GGA-PBEsol gives MnCaSSe (Cm) (ε = +1.6% along [100], all other strain components zero) a largest atomic spin magnetic moment of 4.154 Bohr magnetons, an E(ε) − E(0) of 1.469 meV per atom and an applied uniaxial stress (σ > 0 for tension) of 1.603 GPa.

HSEsol predicts that PbZrO3 (Amm2) (-2.4% biaxial strain in the (001) plane) has a calculated VBM–CBM gap of 3.61 eV.

PET-OMAD-S (machine-learned potential) gives TlNaCl2 (R-3m) (on the lattice of KNaCl2) (remark: without LO-TO splitting) a highest Γ-point phonon frequency of 170 1/cm.

PET-OMat-S+D3(BJ) (machine-learned potential) gives In5P2As3 (C2) (remark: without LO-TO splitting) a highest Γ-point phonon frequency of 316 1/cm.

HSE06@PBE predicts that In2Ga3AlN6 (Pm) (-0.75% biaxial strain in the (001) plane) has a calculated lowest direct bandgap of 1.599 eV.

Experiment gives LaAlO3 (perovskite, R-3c) a formation enthalpy of -1801.6 kJ/mol (298 K). MACE-MPA-0+D3(BJ) (machine-learned potential) predicts that LaAlO3 (I4/mcm) has a formation energy from the elements of -3.58 eV/atom.

Experimentally, SnO2 (cassiterite, P42/mnm) has a static permittivity of 14 (natural mineral, dielectric-liquid separation method). LDA predicts that SnO2 (P3221) has a static dielectric constant ε_0 of 10.3.

GGA-PBE gives Al2YLaO6 (I-42m) (-3% isotropic strain within the (001) plane) a conduction-band effective mass of 0.63 m_0.

As measured, unstrained WO3 (P21/c) has an electron mass of 0.9 m_e (298 K, approximate value). GGA-PBEsol gives WO3 (Pm-3m) (+0.75% biaxial strain in the (110) plane) (remark: doubtful) a conduction-band effective mass of 0.23 m_0.

GGA-PBEsol predicts that lanthanum scandate (LaScO3) (P3m1) (3 GPa) has a volume change of -2.288 %.

GGA-PBE predicts that GeSi8C (Imm2) has an a-axis length of 3.727 angstrom, a length of lattice vector b of 3.728 angstrom, a c-axis lattice parameter of 26.49 angstrom, a mass per unit volume of 2.791 g/cc and a ⟨d_NN⟩ of 2.265 angstrom.

PET-MAD-S 1.6 (machine-learned potential) gives cobalt diantimonide (CoSb2) (Pnnm) (+1% [010] uniaxial strain) an average volume per atom of 20.3 Å3/atom.